First-principles data

At the r²SCAN level, monoclinic La3NiCu3 [#12] shows a volume per atom of 22.7 Å³/atom. According to GGA-PBEsol, monoclinic Ga6As3P2Sb [#8] has a volume per atom of 22.9 Å³/atom. At the r2SCAN+rVV10 level, Sn6TeS8 [Cm] shows a volume per atom of 24.2 Å³/atom. At the HSE level, tetragonal Ta4V4Fe3Co [#125] (remark: doubtful: the cell isn't fully relaxed) shows a volume per atom of 14.0 Å³/atom. According to r²SCAN, monoclinic Rb2ScSbTe4 [#10] has a volume per atom of 36.1 Å³/atom. At the GGA-PBEsol level, LiAg4Cu [Amm2] shows a volume per atom of 15.5 Å³/atom. At the SevenNet-0 (machine-learned potential) level, rhombohedral NbPtCuNi3 [#160] shows a volume per atom of 12.7 Å³/atom. According to TPSS, HfScAs [Pmm2] has a volume per atom of 19.2 Å³/atom. According to PET-OMat-S (machine-learned potential), tetragonal HfWO4 [#109] has a volume per atom of 12.6 Å³/atom. According to MACE-MPA-0 (machine-learned potential), orthorhombic Co5Al2Ga4 [#44] has a volume per atom of 12.6 Å³/atom. At the r²SCAN level, orthorhombic Ti3NbSi2 [#42] shows a volume per atom of 15.6 Å³/atom. According to GGA-PBEsol, GeSiCSn [C2] (remark: doubtful: it relaxed to a cell whose proportions differ from the given one's by over 8%) has a volume per atom of 17.8 Å³/atom.